First-principles data

[r2SCAN+U] Cs₂UP₂O₈ in P3̄m1: magnetisation = 0.088 T
[r2SCAN+U] V₃PbTl₂F₁₂ in C2/m: magnetisation = 0.12 T, spin polarisation at Fermi level = 23 %
[r2SCAN] Fe5Co in P2/m: magnetisation = 2.53 T, spin polarisation at Fermi level = -55 %
[r2SCAN+rVV10] PaMn₂Se₆ in C2/m: magnetisation = 0.37 T, spin polarisation at Fermi level = 100 %
[r2SCAN+U] Mn₈KO₁₆ in P1̄: magnetisation = 0.55 T, spin polarisation at Fermi level = 100 %
[r2SCAN] Al₁₃Mn₄Si₄ in F4̄3m: magnetisation = 0.059 T, spin polarisation at Fermi level = 36 %
[r2SCAN] Al₃Pd₂Ti₃ in Immm: magnetisation = 0.19 T, spin polarisation at Fermi level = 2 %
[r2SCAN+U] 3R-silver nickel oxide in R3̄m: magnetisation = 0.25 T, spin polarisation at Fermi level = 100 %
[r2SCAN] Fe₈Si in I4/mmm: magnetisation = 2.28 T, spin polarisation at Fermi level = -38 %
[r2SCAN] Zn₂CuCa₆ in Immm: magnetisation = 0.012 T, spin polarisation at Fermi level = 5 %
[r2SCAN+rVV10] NaPb2PuCl8 in P2/m: magnetisation = 0.16 T
[r2SCAN] MnNiSe₃ in R3̄: magnetisation = 0.37 T, spin polarisation at Fermi level = 70 %
[r2SCAN+U] LaCeTi2O6 in Pmn21: magnetisation = 0.28 T
[r2SCAN+U] CoY₂F₈ in C2/m: magnetisation = 0.24 T
[r2SCAN+rVV10] C₁₀H₈AgCuN₅O₈ in P1̄: magnetisation = 0.035 T
[r2SCAN] Cs2TlRuF6 in Fm-3m: magnetisation = 0.058 T
[r2SCAN] Ba12AgAu6 in Im-3: magnetisation = 0.009 T, spin polarisation at Fermi level = 8 %
[r2SCAN] W3CrB2 in Fmm2: magnetisation = 0.27 T, spin polarisation at Fermi level = 43 %
[r2SCAN] V₃NiS₆ in P1̄: magnetisation = 0.21 T, spin polarisation at Fermi level = 100 %
[r2SCAN] La4IrIn in C2/c: magnetisation = 0.037 T, spin polarisation at Fermi level = 2 %
[r2SCAN+U] Rb2Mn(SeO4)2·6H2O in P21/c: magnetisation = 0.16 T
[r2SCAN] MnCr₅Si₂ in P4̄m2: magnetisation = 0.074 T, spin polarisation at Fermi level = 8 %
[r2SCAN+rVV10] Eu₃Si₂As₄ in P2₁/c: magnetisation = 1.11 T, spin polarisation at Fermi level = 85 %
[r2SCAN+U] double perovskite IrCuLa₂O₆ in P1̄: magnetisation = 0.18 T, spin polarisation at Fermi level = -100 %